ordered Sc0.5In0.5N in I4_1/amd, (001) surface plane, 4.5 Å thick by GGA-PBEsol => γ_surf 1.09 J m-2
CsAg3S2 in C2/m, (100) surface, 21.9 Å film by GGA-PBEsol => γ_surf 0.48 J m-2
HfReSi in P-62m by r²SCAN => calculated energy band gap 0.00 eV
β-ZrNI, neutral Zr vacancy (VZr), 24-site supercell by r²SCAN => max. atomic spin moment m_s 0.504 Bohr magnetons
HfZrCN in R3m, neutral native C interstitial (C_i), 28-atom host supercell, chemical potentials taken from the elemental phases by PET-OMAD-S (machine-learned potential) => defect formation enthalpy ΔH_f 4.25 eV
RbSmS2 in R-3m, (11-20) surface plane, 6.2 Å thick by GGA-PBEsol => N(E) within ~0.2 eV of E_F 1.856 states/eV per atom, spin polarization P close to the Fermi level 100 %, max. atomic spin moment m_s 5.260 Bohr magnetons
SrCaZn4P4 in C2/m by r2SCAN+D3(BJ)-ATM => calculated energy band gap 1.09 eV
Cd3SeTe2 in P3m1, neutral Cd-on-Se antisite (CdSe), 24-atom host supercell, chemical potentials taken from the elemental phases by PET-OMat-S+D3(BJ) (machine-learned potential) => defect formation enthalpy ΔH_f 3.14 eV